| crystal | space group | theory | energy of formation [eV per atom] | measured |
|---|---|---|---|---|
| AlNaSiO₄ | #82 | SevenNet-0+D3(BJ) (machine-learned potential) | -2.82 | AlNaSiO4 (carnegieite): formation enthalpy = -2104.3 kJ/mol, or -3.1157 eV/atom (298 K) |